{"formula": "InGaZnO4", "sg": "P2/m", "case": "N on O's site next to Sn on In's site, with its cations ordered, on the In site with 6 O neighbours at a mean 2.19 Å and the O site with 1 Ga + 3 In neighbours at a mean 2.15 Å, net spin 1 μB at charge +1 and 0 μB at charge 0", "xc": "DFT-HSE06", "remark": "the pair isn't bound at some charges; such energies were too low in their lab check", "vertical emission energy for radiative capture of an electron by the defect in charge state +1 [eV]": 0.96, "vertical electron photoionization energy of the defect in charge state 0 [eV]": 3.00, "optical ionization energy (vertical) for hole detrapping from charge +1 [eV]": 2.06}